Computed values

r²SCAN on HSE06 geometries run on rutile GeO2 (P42/mnm), vanadium (V, which isn't a vacancy) on Ge's site, charge 0, spin 1/2, about D2h symmetry, nucleus: Ge with 6 O at 1.88 to 1.91 Å, 3.43 Å from the atom with the most spin, mean of 4 alike finished: germanium-73 quadrupole coupling constant (QCC) = 15.1 MHz, Voronoi atomic spin population ρ = 0.003 electrons